First-principles data

Zn4Ge4SbAs7 (space group F-43m, cubic) by r²SCAN -> bulk modulus B 62 GPa
CuWF8 (space group P21) by r²SCAN+rVV10 -> total magnetic moment per atom 0.0 Bohr magnetons per atom
Ba2CaRuSb3 (space group Pmmm, orthorhombic) by r²SCAN -> formation enthalpy -0.8 eV atom⁻¹
CuV2Se4 (space group Fd-3m, cubic) by r²SCAN+rVV10 -> maximum local magnetic moment 1.65 μ_B, spontaneous magnetization 0.26 T, abs(P(E_F)) 81 %, FM stabilisation energy against the most favourable competing order 24 meV per magnetic atom
NbCr3C3 (space group R3m, rhombohedral) by r²SCAN -> bulk modulus B 178 GPa
V11Co3 (space group P6/mmm, hexagonal) by r²SCAN (remark: the magnetic order is undecided) -> total magnetic moment per atom 0.1 Bohr magnetons per atom
Fe7V3O16 (space group Cm, monoclinic) by r²SCAN+U -> maximum local magnetic moment 3.90 μ_B, spontaneous magnetization 0.88 T, FM stabilisation energy against the most favourable competing order -95 meV per magnetic atom
TbZrVO6 (space group P-1, triclinic) by r²SCAN (remark: 4f levels left out) -> calculated E_g^dir 2.85 eV
BaCo4N2 (space group I-4m2, tetragonal) by r²SCAN -> calculated E_g^dir 0.26 eV
Ba2V3(PF6)F18 (space group P1, triclinic) by HSE -> formation enthalpy -3.1 eV atom⁻¹
BaZn4O5 (space group Pmn2_1, orthorhombic) by r²SCAN -> total magnetic moment per atom 0.0 Bohr magnetons per atom
Ba3Zn3N4 (space group I-43m, cubic) by r²SCAN -> volume per atom 18 Å³/atom
CoHf2O5 (space group P2_1/m, monoclinic) by r²SCAN+U -> total magnetic moment per atom 0.0 Bohr magnetons per atom
LaZr2TiN5 (space group P2_1, monoclinic) by r²SCAN -> formation enthalpy -1.7 eV atom⁻¹
(21-31) Mg5Nb3O12 surface (space group R3c, rhombohedral) by GGA-PBEsol -> γ_surf 1.4 J m-2
BiVO4 (space group Pbcn) by r²SCAN -> ρ_calc 6.74 g/cm³, energy above the lowest-energy combination of other phases 8 meV per atom, cohesive energy of the solid 5.16 eV atom⁻¹; vs measured: density = 6.69 g/cm³ (pucherite)
LaAuO3 (space group Pnma, orthorhombic) by HSE -> calculated E_g^dir 2.79 eV, ρ_calc 8.56 g/cm³, energy above the lowest-energy combination of other phases 103 meV per atom
SrAcFeTaO6 (space group P2_1, monoclinic) by r²SCAN+U -> volume per atom 13 Å³/atom
FeInTh2AsO5 (space group P21/m) by r²SCAN -> bulk modulus B 135 GPa
BeCN2 (space group Pna2_1, orthorhombic) by r²SCAN -> formation enthalpy -0.5 eV atom⁻¹
Mo3Co4ZnGe4 (space group I-42m, tetragonal) by r²SCAN+rVV10 -> total magnetic moment per atom 0.0 Bohr magnetons per atom
Ti3MnZn2N (space group Fd-3m, cubic) by GGA-PBEsol -> formation enthalpy -0.7 eV atom⁻¹
ZnSn2Sb2 (space group C2, monoclinic) by HSE06+D3 -> volume per atom 31 Å³/atom
CaMgCo2N2 (space group P-4m2, tetragonal) by GGA-PBEsol -> calculated E_gap 0.0 eV
(1 0 0) Zr2P4O11F6 surface (space group P2_1/m, monoclinic) by r²SCAN+rVV10 (remark: perhaps lowered by a distortion) -> γ_surf 0.1 J m-2
TbInZrS5 (space group Pnma, orthorhombic) by r²SCAN+rVV10 -> ρ_calc 4.98 g/cm³, energy above the lowest-energy combination of other phases 71 meV per atom
KTlBr4 (space group Pnma) by r²SCAN+rVV10 -> ρ_calc 4.21 g/cm³, energy above the lowest-energy combination of other phases 31 meV per atom, cohesive energy of the solid 2.57 eV atom⁻¹
Li5BeMn2N3S (space group Pc) by r²SCAN -> total magnetic moment per atom 0.0 Bohr magnetons per atom
CsBa3V7RuAs8 (space group C2, monoclinic) by r²SCAN -> ρ_calc 5.97 g/cm³, energy above the lowest-energy combination of other phases 38 meV per atom, cohesive energy of the solid 4.21 eV atom⁻¹, density of states at the Fermi energy 0.18 per eV per atom
hexagonal Mn3Sn (space group P6_3/mmc, hexagonal) by r²SCAN -> total magnetic moment per atom 0.0 Bohr magnetons per atom
NaAl(CO3)2 (space group R-3, rhombohedral), compare: mixture by RPBE -> volume V from the Hammer–Hansen–Nørskov functional (RPBE) 10.74 Å³/atom, formation energy computed using the RPBE functional -1.776 eV atom⁻¹
In9B (space group P-3m1, trigonal) by r²SCAN -> ρ_calc 7.09 g/cm³, cohesive energy of the solid 2.73 eV atom⁻¹, density of states at the Fermi energy 0.40 per eV per atom